Computed values

crystal	space group	case	functional	remark	result
dissociation of adsorbed HCOOH to adsorbed CHOH and O on Ru(0001) with 2.5 preadsorbed acetylacetonate ligands per nm²	-	1.59 nm² cell, acac: acetylacetonate	harmonic transition-state theory on rev-vdW-DF2	this method missed its lab check on clean surfaces' barriers; any barrier to entering the layer is left out	log10 of the reaction probability per collision from the gas (300 °C, if the layer doesn't block it) -5.8
product-side complex on the gas-phase ligand-exchange pathway from Al(CH3)2Cl + BBr3 to Al(CH3)BrCl + BBr2CH3	-	singlet state	ωB97X-D3(BJ)	-	entropy at 298 K and 1 bar relative to the separated reactants -184.3 J/(mol K); Al-Br distance (additional bond between the two reactants) 2.42 Å; Al-Br Mayer bond order (additional bond between the two reactants) 0.70; H-B distance (additional bond between the two reactants) 2.23 Å; H-B Mayer bond order (additional bond between the two reactants) 0.13; total Hirshfeld charge on the first reactant's atoms -0.03 e
amorphous oxide of In and Ga in the atomic ratio 2:1	-	mean spectrum of 8 random O atoms, no defects, quench #8, broadening = 1 eV, energy calibrated to expt. ZnO peak	r2SCAN with a full core hole	not checked against measurements; a learned potential made the glass	peak cross-section of the O K-edge absorption (the only peak) 1.00 Mb
CdF2(s)	Fm-3m	etch reaction CdF2(s) + 2 Hacac(g) → Cd(acac)2(g) + 2 HF(g)	RPBE//r2SCAN+rVV10	only r2SCAN+rVV10 has a lab check's verdict	overall reaction energy per atom removed 1.18 eV
sixth transition state in the aqueous cleavage of the Ge-N bond of GeF3-NHGe(OH)3 (a cluster model of the oxidised surface of a nitride of Ge) by HF2⁻	-	3 further explicit waters, etchant at 1 mol/L, associative path; at this point: Ge-N breaks and H transfer	ωB97M-V/SMD//B3LYP-D4	-	intrinsic atomic orbital charge on the central Ge 1.91 e; intrinsic atomic orbital charge on the leaving N -0.98 e
TaN	#225	substrate-free layer, 0.88 nm thick, parallel to the (100) plane, 4-atomic-layer-thick film	DFT (r2SCAN)	-	density of states at the Fermi level 0.370 states/(eV atom)
HfB2	#191	Li_{i} diffusion	DFT (r2SCAN)	-	Bader charge of Li (at the transition state) 0.74 e; magnetic moment of Li (at the transition state) 0 μB; relaxation volume (at the transition state) 9.4 Å³; shortest Li-Hf distance (at the transition state) 1.90 Å; shortest Li-B distance (at the transition state) 2.00 Å
CoSi2	#225	Cr–vacancy defect pair (Cr_{i}–V_{Co}), in a hole beside the vacant site	PBEsol + defect scattering theory	not checked against measurements; it's magnetic in only some functionals	residual resistivity in the dilute limit 23.7 μΩ cm per at.%
GaN(0001) partially Cl-terminated, 3 Cl to every 4 top-layer Ga	-	recoil ejection of Cl from the surface, 4.642 eV primary knock-on atom Cl in the topmost position, 1 Cl–Ga bond to the slab, directed along the normal toward vacuum, 1.05 nm² cell, 0 K, one simulation	r2SCAN molecular dynamics	-	rise of the Cl (at 10.46 fs) 0.51 Å; rise of the Cl (at 23.32 fs) 1.04 Å; rise of the Cl (at 38.99 fs) 1.57 Å; rise of the Cl (at 55.83 fs) 2.03 Å; rise of the Cl (at 75.48 fs) 2.50 Å
baddeleyite-type HfO2	-	La–Nb defect pair (LaHf–NbHf), energetically preferred configuration in each charge state	DFT (r2SCAN)	not checked against measurements	relaxation volume (charge 0) 10.6 Å³; slope of the formation energy with tensile biaxial strain in the (001) plane (charge 0) -193 meV/%; slope of the formation energy with tensile strain under uniaxial stress along [100] (charge 0) -60 meV/%
crystalline SiO2 in the α-cristobalite form, (101) face, with 4.9 F atoms/nm²	-	ligand transfer F* + Al(C2H5)3 → C2H5* + AlF(C2H5)2, which hands C2H5 to a top Si atom (originally bonded to 3 O and 1 F), surface unit cell of 1.63 nm²	r2SCAN+rVV10	-	C-Si distance at the transition state (a bond that the reaction forms) 2.46 Å; Al-F distance at the transition state (a bond that the reaction forms) 1.90 Å; Al-C distance at the transition state (a bond that the reaction breaks) 2.06 Å; F-Si distance at the transition state (a bond that the reaction breaks) 1.69 Å; lower bound on the transition state's imaginary frequency 152 cm-1
AlPt	#198	substrate-free layer, 4.88 nm thick, parallel to the (100) plane, 40-atomic-layer slab, Al/Pt termination on both sides, each cleaved 0.92 Å above the next Al/Pt layer, in-plane current along the less conductive <100> direction at 300 K	RPBE on rescaled r2SCAN geometries	not checked against measurements	ballistic conductance per width (Fermi level shifted by -0.2 eV) 21.5 G₀/nm; ballistic conductance per width (Fermi level shifted by -0.1 eV) 15.7 G₀/nm; ballistic conductance per width (Fermi level shifted by +0.1 eV) 10.5 G₀/nm; ballistic conductance per width (Fermi level shifted by +0.2 eV) 10.6 G₀/nm
CHCCH(a) → CHCC(a) + H(a) on RuAl(110)-Al/Ru	-	-	r2SCAN+rVV10//rev-vdW-DF2	not checked against measurements; the slab's lower magnetic state isn't used	reaction energy (each species adsorbed separately) -0.42 eV
polar orthorhombic (Pca21) ZrO2 with La on 6.25% of the cation sites and Cl on 3.12% of the anion sites	-	stress-free, one quasi-random Zr30La2O62Cl2 cell, uniform polarization reversal with oxygen crossing the cation planes, through Pbcm	r2SCAN+rVV10	this method missed its lab check; real films switch at far lower fields	intrinsic coercive field from the path's steepest slope (forward) 12.8 MV/cm; intrinsic coercive field from the path's steepest slope (backward) 11.0 MV/cm
α-In2Se3-structured AlInS2Se monolayer ordered S-Al-Se-In-S from its bottom face	-	relaxed from a polar seed structure with metal-anion tetrahedra below and octahedra above	DFT-LDA	not checked against measurements; another form is lower than the polar one	valence band maximum relative to the vacuum above -6.586 eV; conduction band minimum relative to the vacuum above -5.532 eV
isolated neutral La–Pb diatomic system	-	lowest-energy spin-unrestricted solution found	scalar-relativistic LDA	unlike r2SCAN's	net number of unpaired spins (0.7 Å apart) 3
BN	F-43m	Be on B's site next to S on N's site, in its lowest form at each charge	hybrid DFT (HSE06)	not checked against measurements	relaxation volume (charge 0) 11.1 Å³; slope of the formation energy with tensile biaxial strain in the (001) plane (charge 0) -437 meV/%; slope of the formation energy with tensile strain under uniaxial stress along [110] (charge 0, minimum over orientations) -236 meV/%; slope of the formation energy with tensile strain under uniaxial stress along [110] (charge 0, maximum over orientations) -205 meV/%
interstitial In atom in the vicinity of the a-Al2O3/a-InGa3Zn2O8 interface	-	1.7 Å into amorphous InGa3Zn2O8 from interface 1, bonded to 5 O at charge +3 and to 3 O + 1 Zn at charge +1	hybrid DFT (HSE06)	one site in one model; includes a wider rearrangement of the stack; not converged with the cell's size; this method missed its lab check	effective correlation energy U (charge +2) -1.24 eV
polar o-HfO2 co-doped on the cation sublattice with Al (9.38%) and V (9.38%)	-	fully relaxed, single Hf26Al3V3O64 SQS	DFT-LDA	not checked against measurements	lattice constant a 5.183 Å; lattice constant b 4.910 Å; lattice constant c 4.957 Å
cluster of 2 Fe atoms on the clean rutile TiO2(110) surface	-	lowest-lying isomer found, unreacted with the support	r2SCAN+rVV10	this method missed its lab check; depends on the slab's thickness	binding energy per atom against isolated adatoms (positive if bound) 0.29 eV; energy to detach one atom as an isolated adatom 0.59 eV; energy per atom relative to the bulk metal 1.76 eV; binding energy per atom against free atoms (positive if bound) 3.12 eV
otherwise H-saturated Si(110) surface	-	band of the wag of SiH2 bonded to Cl and Ge (one mode per cell) at the reacting site after the step SiH2Cl2(g) → SiH2Cl* + Cl* (at two bonded surface atoms (bare Si and bare Ge)), 1.3 nm² supercell	rev-vdW-DF2	not checked against measurements; the product may have lower forms	infrared intensity (per cell, field normal to the surface) 84 km/mol
bare SnO2(110) in the rutile structure	-	ordered monolayer of the alcohol C12H26O (R-OH → RO* + H*, R = dodecyl, H* on a surface anion)	BEEF-vdW on rev-vdW-DF2 geometries	not checked against measurements; sensitive to the slab's thickness; a small difference, which magnifies errors; at one density or more, protons moved, so the layer isn't quite the equation's product	reaction energy per added molecule (on going from 3.11 to 4.66 per nm², negative if favourable) -0.8 eV
rutile GeO2	P42/mnm	Os on Ge's site, charge +2, atom: O with 2 Ge at 1.90 to 1.97 Å and 1 Os at 1.92 Å, 1.9 Å from the defect	HSE06 ΔSCF on r2SCAN geometries	such values missed their lab check	core-level O 1s binding-energy shift (relative to the perfect crystal) 0.93 eV
Ir(acac)3(ads) → Ir(acac)2(ads) + acac(ads) on CO-precovered Ir(111) (3.7 CO/nm²)	-	1.61 nm² cell, acac: acetylacetonate	RPBE//rev-vdW-DF2	any barrier to entering the layer is left out; DFT didn't follow the whole path	energy of the transition state relative to the gas-phase reactant 4.30 eV
RhSi	#62	one extra Sn atom, in a Si site, the original Si pushed off it	DFT (r2SCAN)	-	Bader charge of Sn 0.76 e; magnetic moment of Sn 0 μB; relaxation volume 24.3 Å³; shortest Sn-Rh distance 2.56 Å; shortest Sn-Si distance 2.78 Å
bare Ta(110) slab	-	F atom (in C4F2; bonded to C; F-C 1.38 Å) of reacted hexafluorobutadiene (split into 4 × F (on Ta) and C4F2 (on Ta)), coverage 0.81 × 10¹⁴ cm⁻²	r2SCAN+rVV10	other products may be lower	height above the adsorbate-free surface's top heavy atom 2.9 Å
initially bare 4H-SiC(11-20), after adsorbing 3.7 F per nm²	-	removal of one surface atom as SiF(g), 1.07 nm² cell	RPBE//r2SCAN+rVV10	not checked against measurements; an upper bound	removal energy (at the easiest site found, with any ligands taken from the surface) 4.15 eV
β-Si3N4(0001) with 6.0 F and 6.0 NH per nm²	-	band of the N-H stretch of weakly hydrogen-bonded NH bonded to two Si (9 modes per cell), 1.5 nm² cell	r2SCAN+rVV10	such values missed their lab check in r2SCAN+rVV10	harmonic wavenumber (intensity-weighted mean) 3532 cm-1; harmonic wavenumber with D in place of H 2581 cm-1
ordered Sc0.125Al0.875N	#8	Cd-for-Sc substitution (CdSc), alloy with ordered site occupancies	DD-RSH-CAM	this method missed its lab check on levels	emission width at 300 K (electron capture at charge 0) 0.57 eV
AlTi2C	#194	In interstitial (In_{i})	optB86b-vdW on r2SCAN geometries	not checked against measurements; it pushes an atom of Al off its site	solution energy (against bulk In) 0.87 eV
Sn-doped tetragonal ZrO2 (P42/nmc) with 6.25% of the cation sites substituted	-	coherent with the (111) plane of the polar phase at 0% biaxial strain, in its own most stable orientation, one SQS supercell (Zr30Sn2O64)	HSE06 on r2SCAN+rVV10 geometries	not checked against measurements	highest filled level relative to the polar Pca21 film's (aligned at the anions) -0.18 eV; lowest empty level relative to the polar Pca21 film's (aligned at the anions) 0.24 eV
amorphous oxide of In and Ga in the atomic ratio 1:5	-	O atom (bonded to 3 Ga; to 2 Ga without the defect; 3.98 Å from the defect) at interstitial H (charge +1; as a hydroxyl; nearest metals Ga at 2.5 Å, Ga at 2.6 Å, In at 2.8 Å, Ga at 2.8 Å and Ga at 2.8 Å)	DFT (r2SCAN)	not checked against measurements; a learned potential made the glass; includes a lasting rearrangement of the glass; without the cell's charged background, about 0.2 eV higher per unit of positive charge; with the core hole its sign may differ	initial-state O 1s binding-energy shift (relative to its element's mean in the defect-free film) 0.05 eV; initial-state O 1s binding-energy shift (relative to the same atom without the defect) 0.24 eV